DFT results

- Fr2LiAcBr6 (Fm-3m): r2SCAN+rVV10 shifted to the HSE06 gap refractive index extrapolated to infinite wavelength 1.79, ε_inf 3.22, index of refraction at 589 nm 1.83, V-number 34, photon energy at which the direct absorption coefficient reaches 1 μm⁻¹ 5.65 eV, theoretical excess of the optical onset over the energy gap 0.28 eV
- Ba(AsF6)(BF4) (Pnma): r2SCAN shifted to the HSE06 gap refractive index extrapolated to infinite wavelength 1.38, ε_inf 1.90, index of refraction at 589 nm 1.38, Δn(λ → ∞) 0.002, birefringence Δn at 589 nm 0.002, V-number 110
- Mg3(PO4)2-III: r2SCAN shifted to the HSE06 gap refractive index extrapolated to infinite wavelength 1.60, ε_inf 2.55, index of refraction at 589 nm 1.61, Δn(λ → ∞) 0.011, birefringence Δn at 589 nm 0.011, V-number 87; vs lab value: Mg3(PO4)2 (farringtonite, P21/c): refractive index = 1.559 (at 589 nm, greatest principal value, natural mineral)
- Mg4B6O12Se (#217): r2SCAN shifted to the HSE06 gap refractive index extrapolated to infinite wavelength 1.70, ε_inf 2.89, index of refraction at 589 nm 1.72, V-number 60, photon energy at which the direct absorption coefficient reaches 1 μm⁻¹ 6.84 eV, theoretical excess of the optical onset over the energy gap 0.01 eV
- Ba4CaZr5O15 (I-42m): r2SCAN shifted to the HSE06 gap refractive index extrapolated to infinite wavelength 2.03, ε_inf 4.13, index of refraction at 589 nm 2.07, Δn(λ → ∞) 0.013, birefringence Δn at 589 nm 0.015, V-number 36
- CsLiUBr6 (#163): r2SCAN+U shifted to the HSE06 gap refractive index extrapolated to infinite wavelength 1.70, ε_inf 2.88, index of refraction at 589 nm 1.73, Δn(λ → ∞) 0.010, birefringence Δn at 589 nm 0.014, V-number 26
- RbTl2PbBr5 (#71): r2SCAN shifted to the HSE06 gap with spin–orbit coupling refractive index extrapolated to infinite wavelength 2.11, ε_inf 4.46, index of refraction at 589 nm 2.33, Δn(λ → ∞) 0.119, birefringence Δn at 589 nm 0.148, photon energy at which the direct absorption coefficient reaches 1 μm⁻¹ 2.36 eV
- CoSc2IO8 (#65): r2SCAN shifted to the HSE06 gap refractive index extrapolated to infinite wavelength 2.05, ε_inf 4.21, index of refraction at 589 nm 2.12, Δn(λ → ∞) 0.286, birefringence Δn at 589 nm 0.352, V-number 21
- CsGdMnO3 (Cmcm): r2SCAN+U shifted to the HSE06 gap refractive index extrapolated to infinite wavelength 1.88, ε_inf 3.53, index of refraction at 589 nm 1.92, Δn(λ → ∞) 0.078, birefringence Δn at 589 nm 0.085, V-number 27
- Ba4GeSiS8 (Pmc21): r2SCAN+rVV10 shifted to the HSE06 gap refractive index extrapolated to infinite wavelength 2.22, ε_inf 4.95, index of refraction at 589 nm 2.31, Δn(λ → ∞) 0.056, birefringence Δn at 589 nm 0.061, V-number 19
- LiEu2Al(CN2)4 (C2/c): r2SCAN shifted to the HSE06 gap refractive index extrapolated to infinite wavelength 1.92, ε_inf 3.69, index of refraction at 589 nm 2.06, Δn(λ → ∞) 0.591, birefringence Δn at 589 nm 0.700, photon energy at which the direct absorption coefficient reaches 1 μm⁻¹ 2.34 eV
- CaYFe2O6 (#31): r2SCAN+U shifted to the HSE06 gap refractive index extrapolated to infinite wavelength 2.71, ε_inf 7.34, index of refraction at 589 nm 2.24, Δn(λ → ∞) 0.724, birefringence Δn at 589 nm 1.191, photon energy at which the direct absorption coefficient reaches 1 μm⁻¹ 1.43 eV
- LiCeZnAs2 (#156): r2SCAN shifted to the HSE06 gap refractive index extrapolated to infinite wavelength 3.23, ε_inf 10.4, index of refraction at 589 nm 3.81, Δn(λ → ∞) 0.039, birefringence Δn at 589 nm 0.056, photon energy at which the direct absorption coefficient reaches 1 μm⁻¹ 1.40 eV
- Nb3O7F (#65): r2SCAN shifted to the HSE06 gap refractive index extrapolated to infinite wavelength 2.23, ε_inf 4.98, index of refraction at 589 nm 2.35, Δn(λ → ∞) 0.070, birefringence Δn at 589 nm 0.127, photon energy at which the direct absorption coefficient reaches 1 μm⁻¹ 3.43 eV
- Sr2CoTeO6 (#2): r2SCAN+U shifted to the HSE06 gap refractive index extrapolated to infinite wavelength 1.95, ε_inf 3.81, index of refraction at 589 nm 1.99, Δn(λ → ∞) 0.017, birefringence Δn at 589 nm 0.018, V-number 32
- Na2Mn3Br8 (#166): r2SCAN+U+rVV10 shifted to the HSE06 gap refractive index extrapolated to infinite wavelength 1.84, ε_inf 3.38, index of refraction at 589 nm 1.88, Δn(λ → ∞) 0.013, birefringence Δn at 589 nm 0.014, V-number 31
- C8H6O5Zn (#29): r2SCAN+rVV10 shifted to the HSE06 gap refractive index extrapolated to infinite wavelength 1.73, ε_inf 3.00, index of refraction at 589 nm 1.78, Δn(λ → ∞) 0.259, birefringence Δn at 589 nm 0.299, V-number 22
- RbAsBr4 (#63): r2SCAN+rVV10 shifted to the HSE06 gap refractive index extrapolated to infinite wavelength 2.70, ε_inf 7.29, index of refraction at 589 nm 2.24, Δn(λ → ∞) 1.186, birefringence Δn at 589 nm 0.077, photon energy at which the direct absorption coefficient reaches 1 μm⁻¹ 1.11 eV
- C12H16Cl2N2O (#2): r2SCAN+rVV10 shifted to the HSE06 gap refractive index extrapolated to infinite wavelength 1.75, ε_inf 3.06, index of refraction at 589 nm 1.80, Δn(λ → ∞) 0.217, birefringence Δn at 589 nm 0.238, V-number 21
- Sc2Te3 (#2): r2SCAN shifted to the HSE06 gap with spin–orbit coupling refractive index extrapolated to infinite wavelength 3.32, ε_inf 11.0, index of refraction at 589 nm 4.15, Δn(λ → ∞) 0.051, birefringence Δn at 589 nm 0.504, photon energy at which the direct absorption coefficient reaches 1 μm⁻¹ 1.01 eV
- CsRbGeSe2S (#12): r2SCAN+rVV10 shifted to the HSE06 gap refractive index extrapolated to infinite wavelength 2.02, ε_inf 4.07, index of refraction at 589 nm 2.10, Δn(λ → ∞) 0.169, birefringence Δn at 589 nm 0.208, V-number 16
- Ca4Mn3O10 (Pbca): r2SCAN+U shifted to the HSE06 gap refractive index extrapolated to infinite wavelength 2.41, ε_inf 5.80, index of refraction at 589 nm 2.63, Δn(λ → ∞) 0.028, birefringence Δn at 589 nm 0.089, photon energy at which the direct absorption coefficient reaches 1 μm⁻¹ 2.72 eV
- HgGa4As4Se (#160): r2SCAN+rVV10 shifted to the HSE06 gap refractive index extrapolated to infinite wavelength 3.28, ε_inf 10.7, index of refraction at 589 nm 3.76, Δn(λ → ∞) 0.078, birefringence Δn at 589 nm 0.151, photon energy at which the direct absorption coefficient reaches 1 μm⁻¹ 1.10 eV
- K2LiScBr6 (Fm-3m): r2SCAN+rVV10 shifted to the HSE06 gap refractive index extrapolated to infinite wavelength 1.82, ε_inf 3.31, index of refraction at 589 nm 1.87, V-number 24, photon energy at which the direct absorption coefficient reaches 1 μm⁻¹ 4.44 eV, theoretical excess of the optical onset over the energy gap 0.11 eV
- VO3 (C2/m): r2SCAN+rVV10 shifted to the HSE06 gap refractive index extrapolated to infinite wavelength 2.03, ε_inf 4.13, index of refraction at 589 nm 2.12, Δn(λ → ∞) 0.103, birefringence Δn at 589 nm 0.089, photon energy at which the direct absorption coefficient reaches 1 μm⁻¹ 3.72 eV
- CsLaSiS4 (P21/m): r2SCAN+rVV10 shifted to the HSE06 gap refractive index extrapolated to infinite wavelength 2.15, ε_inf 4.64, index of refraction at 589 nm 2.24, Δn(λ → ∞) 0.060, birefringence Δn at 589 nm 0.075, V-number 19
- ZnMnGa4S8 (#81): r2SCAN shifted to the HSE06 gap refractive index extrapolated to infinite wavelength 2.30, ε_inf 5.28, index of refraction at 589 nm 2.39, Δn(λ → ∞) 0.007, birefringence Δn at 589 nm 0.008, V-number 19
- BaLa2MnS5 (I4/mcm): r2SCAN shifted to the HSE06 gap refractive index extrapolated to infinite wavelength 2.53, ε_inf 6.40, index of refraction at 589 nm 2.74, Δn(λ → ∞) 0.019, birefringence Δn at 589 nm 0.040, photon energy at which the direct absorption coefficient reaches 1 μm⁻¹ 2.47 eV
- NaEuP3O9 (#2): r2SCAN shifted to the HSE06 gap refractive index extrapolated to infinite wavelength 1.58, ε_inf 2.51, index of refraction at 589 nm 1.60, Δn(λ → ∞) 0.028, birefringence Δn at 589 nm 0.030, V-number 56
- LiTbP4O12 (C2/c): r2SCAN shifted to the HSE06 gap refractive index extrapolated to infinite wavelength 1.61, ε_inf 2.58, index of refraction at 589 nm 1.62, Δn(λ → ∞) 0.028, birefringence Δn at 589 nm 0.029, V-number 81
- K3Sr2MoO6 (#12): r2SCAN+U shifted to the HSE06 gap refractive index extrapolated to infinite wavelength 1.94, ε_inf 3.76, index of refraction at 589 nm 2.07, Δn(λ → ∞) 0.088, birefringence Δn at 589 nm 0.214, photon energy at which the direct absorption coefficient reaches 1 μm⁻¹ 2.02 eV
- BaV(PO4)2 (#12): r2SCAN+U shifted to the HSE06 gap refractive index extrapolated to infinite wavelength 1.81, ε_inf 3.28, index of refraction at 589 nm 1.86, Δn(λ → ∞) 0.128, birefringence Δn at 589 nm 0.158, V-number 22